DFT results

K3Cu8Co2S8 (I4/mmm) was studied in r2SCAN meta-GGA (remark: the magnetic order is undecided), where its maximum local magnetic moment equals 2.22 Bohr magnetons, its saturation magnetization equals 0.16 T, its abs(P(E_F)) equals 21 % and its energy by which FM order is favored over the best competing order equals 0.6 meV per magnetic atom. Within r2SCAN meta-GGA, Rh(BF4)F2 (I4/mcm) (remark: the magnetic order is undecided) is found to have a maximum local magnetic moment of 1.60 Bohr magnetons, a saturation magnetization of 0.29 T, an abs(P(E_F)) of 54 % and an energy by which FM order is favored over the best competing order of 0.0 meV per magnetic atom. Within r2SCAN meta-GGA, Ti2MnFeRuCu (P4/mmm) (remark: the magnetic order is undecided) is found to have a maximum local magnetic moment of 3.73 Bohr magnetons, a saturation magnetization of 0.20 T, an abs(P(E_F)) of 3 % and an energy by which FM order is favored over the best competing order of -36 meV per magnetic atom. Within r2SCAN meta-GGA, Ni2CuC2 (P-3m1) (remark: the magnetic order is undecided) is found to have a maximum local magnetic moment of 0.59 Bohr magnetons, a saturation magnetization of 0.27 T, an abs(P(E_F)) of 46 % and an energy by which FM order is favored over the best competing order of 1 meV per magnetic atom. CoPt2IrTe6 (P-1) was studied in r2SCAN+rVV10 (remark: the magnetic order is undecided), where its maximum local magnetic moment equals 1.34 Bohr magnetons, its saturation magnetization equals 0.07 T, its abs(P(E_F)) equals 21 % and its energy by which FM order is favored over the best competing order equals 2 meV per magnetic atom. Within r2SCAN meta-GGA, MnSi (P2_1/c) (remark: the magnetic order is undecided) is found to have a maximum local magnetic moment of 2.07 Bohr magnetons, a saturation magnetization of 0.96 T, an abs(P(E_F)) of 72 % and an energy by which FM order is favored over the best competing order of 1 meV per magnetic atom. When MnSi (B20, P213) is measured, the ordered moment is 0.4 μB (for Mn, approximate, low-temperature helical phase). When MnSi (P213) is measured, the saturation magnetisation is 0.188 T (field-induced saturation, low temperature). SrV2O4Se2 (P1) was studied in r2SCAN+U, where its maximum local magnetic moment equals 1.40 Bohr magnetons, its saturation magnetization equals 0.00 T and its energy by which FM order is favored over the best competing order equals -1 meV per magnetic atom. Within r2SCAN meta-GGA, CoPd7Be8 (Pm-3m) (remark: the magnetic order is undecided) is found to have a maximum local magnetic moment of 0.58 Bohr magnetons, a saturation magnetization of 0.02 T, an abs(P(E_F)) of 18 % and an energy by which FM order is favored over the best competing order of 3 meV per magnetic atom. ZnMnSe2 (Pmn2_1) was studied in HSE06 hybrid DFT, where its maximum local magnetic moment equals 4.39 Bohr magnetons, its saturation magnetization equals 0.00 T and its energy by which FM order is favored over the best competing order equals -49 meV per magnetic atom. Within r2SCAN meta-GGA, Mn2Co3Be20Al5 (I-4m2) (remark: the magnetic order is undecided) is found to have a maximum local magnetic moment of 2.58 Bohr magnetons, a saturation magnetization of 0.17 T, an abs(P(E_F)) of 100 % and an energy by which FM order is favored over the best competing order of 3 meV per magnetic atom. RuTaO5 (Pbam) was studied in r2SCAN meta-GGA, where its maximum local magnetic moment equals 1.15 Bohr magnetons, its saturation magnetization equals 0.00 T and its energy by which FM order is favored over the best competing order equals -77 meV per magnetic atom. Within r2SCAN meta-GGA, LaNb2O6 (Pnma) (remark: the magnetic order is undecided) is found to have a maximum local magnetic moment of 0.07 Bohr magnetons, a saturation magnetization of 0.03 T, an abs(P(E_F)) of 2 % and an energy by which FM order is favored over the best competing order of 0.0 meV per magnetic atom. Li2NiSc2O5 (R3m) was studied in r2SCAN meta-GGA (remark: the magnetic order is undecided), where its maximum local magnetic moment equals 1.60 Bohr magnetons, its saturation magnetization equals 0.23 T and its energy by which FM order is favored over the best competing order equals 0.0 meV per magnetic atom. CrNiC (Pnma) was studied in r2SCAN meta-GGA, where its maximum local magnetic moment equals 1.51 Bohr magnetons, its saturation magnetization equals 0.00 T, its abs(P(E_F)) equals 0.00 % and its energy by which FM order is favored over the best competing order equals -9 meV per magnetic atom. Within r2SCAN meta-GGA, Ca2Fe2TaN5 (P-42_1m) is found to have a maximum local magnetic moment of 2.10 Bohr magnetons, a saturation magnetization of 0.00 T and an energy by which FM order is favored over the best competing order of -115 meV per magnetic atom. RbFe5Ti5F36 (P2/m) was studied in r2SCAN+U, where its maximum local magnetic moment equals 4.07 Bohr magnetons, its saturation magnetization equals 0.00 T and its energy by which FM order is favored over the best competing order equals -48 meV per magnetic atom. Within r2SCAN meta-GGA, Sc6Si (Cmcm) is found to have a maximum local magnetic moment of 0.53 Bohr magnetons, a saturation magnetization of 0.00 T and an abs(P(E_F)) of 0.00 %. Within r2SCAN meta-GGA, HfZr3N3 (Pm-3m) (remark: the magnetic order is undecided) is found to have a maximum local magnetic moment of 0.09 Bohr magnetons, a saturation magnetization of 0.10 T, an abs(P(E_F)) of 3 % and an energy by which FM order is favored over the best competing order of 1 meV per magnetic atom. BaNi2HfO6 (Pmna) was studied in r2SCAN+U, where its maximum local magnetic moment equals 1.75 Bohr magnetons, its saturation magnetization equals 0.00 T, its abs(P(E_F)) equals 91 % and its energy by which FM order is favored over the best competing order equals -7 meV per magnetic atom. Within r2SCAN+U, KCoO2 (I-42d) is found to have a maximum local magnetic moment of 2.74 Bohr magnetons, a saturation magnetization of 0.00 T and an energy by which FM order is favored over the best competing order of -305 meV per magnetic atom. La4Mo6O19 (I23) was studied in r2SCAN meta-GGA (remark: the magnetic order is undecided), where its maximum local magnetic moment equals 0.27 Bohr magnetons, its saturation magnetization equals 0.00 T, its abs(P(E_F)) equals 0.00 % and its energy by which FM order is favored over the best competing order equals -4 meV per magnetic atom. SrScCoRuAg (Pm) was studied in r2SCAN meta-GGA (remark: the magnetic order is undecided), where its maximum local magnetic moment equals 2.12 Bohr magnetons, its saturation magnetization equals 0.21 T, its abs(P(E_F)) equals 19 % and its energy by which FM order is favored over the best competing order equals 0.0 meV per magnetic atom. CuAl2O4 (P4_2/mcm) was studied in r2SCAN+U, where its maximum local magnetic moment equals 0.70 Bohr magnetons, its saturation magnetization equals 0.00 T and its energy by which FM order is favored over the best competing order equals -10 meV per magnetic atom. PtAu2ZrO5 (P-1) was studied in r2SCAN meta-GGA (remark: the magnetic order is undecided), where its maximum local magnetic moment equals 0.15 Bohr magnetons, its saturation magnetization equals 0.02 T, its abs(P(E_F)) equals 49 % and its energy by which FM order is favored over the best competing order equals 0.0 meV per magnetic atom. Within r2SCAN+U, Mn2ScWO6 (P1) is found to have a maximum local magnetic moment of 4.12 Bohr magnetons, a saturation magnetization of 0.00 T and an energy by which FM order is favored over the best competing order of -19 meV per magnetic atom. CaMoO3 (P21/m) was studied in r2SCAN+rVV10, where its maximum local magnetic moment equals 0.77 Bohr magnetons, its saturation magnetization equals 0.00 T and its energy by which FM order is favored over the best competing order equals -106 meV per magnetic atom. Within r2SCAN+U, MnO (P-6m2) is found to have a maximum local magnetic moment of 3.82 Bohr magnetons, a saturation magnetization of 0.00 T and an energy by which FM order is favored over the best competing order of -130 meV per magnetic atom. As measured, MnO (Fm-3m) has an ordered moment of 4.79 μB (for Mn). Within r2SCAN meta-GGA, Fe4N (P6_3/mmc) is found to have a maximum local magnetic moment of 3.12 Bohr magnetons, a saturation magnetization of 2.36 T, an abs(P(E_F)) of 50 % and an energy by which FM order is favored over the best competing order of 29 meV per magnetic atom. In the lab, Fe4N (E2_1 cubic, Pm-3m) shows an ordered moment of 2.01 μB (for Fe, 3c site). In the lab, Fe4N (γ', Pm-3m) shows a saturation magnetisation of 1.8 T. Within r2SCAN+rVV10, CoC (P6_3/mmc) is found to have a maximum local magnetic moment of 0.93 Bohr magnetons, a saturation magnetization of 0.78 T, an abs(P(E_F)) of 7 % and an energy by which FM order is favored over the best competing order of 5 meV per magnetic atom. NiTi2V2N3 (P2_1/m) was studied in r2SCAN meta-GGA, where its maximum local magnetic moment equals 1.26 Bohr magnetons. Within r2SCAN meta-GGA, NbFe4Al7 (P4/mmm) is found to have a maximum local magnetic moment of 2.37 Bohr magnetons, a saturation magnetization of 0.11 T and an abs(P(E_F)) of 13 %. Within r2SCAN+rVV10, CoTe (P4/nmm) is found to have a maximum local magnetic moment of 1.57 Bohr magnetons, a saturation magnetization of 0.00 T, an abs(P(E_F)) of 0.00 % and an energy by which FM order is favored over the best competing order of -23.1 meV per magnetic atom.